Crystal  Symmetry  Case  Theory  Energy of formation [eV/atom]
NiPtSi  F-43m, no. 216  -  r2SCAN  -0.6
PdSO3  P21/m  -  r²SCAN+rVV10  -1.0
AlCrGa14O24  P1, no. 1  -  r2SCAN  -2.2
ordered Ba0.25Sr0.75O  Pm-3m, no. 221  -  PBE0  -2.7
BiSbO4  Pnna  -  r²SCAN+rVV10  -1.6
CoGeV  Pnma, no. 62  -  r2SCAN  -0.3
ordered Cd0.25Zn0.75Te  I-42m, no. 121  -  r²SCAN+rVV10  -0.5
Al18C18Cr36O  P-6m2, no. 187  no spin  r2SCAN  -0.1